Y<sub>3</sub>Ta<sub>2</sub>N<sub>6</sub> [I4/mmm] | r²SCAN | width of the hyperbolic region 0.97 eV | average interband dielectric loss factor ε″ over the 800–2500 nm band 2.4
Ca<sub>6</sub>BiO<sub>8</sub> [Fm-3m] | r²SCAN | bulk modulus 99.5 GPa